First-principles data

r2SCAN on HSE06 geometries predicts that Mn substituting for Ga adjacent to Be substituting for Ga in GaN (charge +1, spin 1, about Cs symmetry, nucleus: Ga with 4 N at 1.92 to 2.02 Å, 3.16 Å from the atom with the most spin, mean of 2 alike) has a ⁶⁹Ga nuclear quadrupole coupling eQV_zz/h of 25.1 MHz and a Voronoi atomic spin population ρ of 0.011 electrons. PBEsol on HSE06 geometries predicts that a Ga monovacancy adjacent to Ti substituting for Ga in beta-Ga2O3 (charge +1, spin 1/2, on the Ga site with 4 O at a mean 1.84 Å and the Ga site with 4 O at a mean 1.84 Å, about C2 symmetry, nucleus: Ga with 6 O at 1.91 to 2.09 Å, 4.48 Å from the atom with the most spin, mean of 2 alike) (remark: the ground state is unsure; may be spin-contaminated) has a ⁶⁹Ga nuclear quadrupole coupling eQV_zz/h of -12.7 MHz and a Voronoi atomic spin population ρ of 0.003 electrons.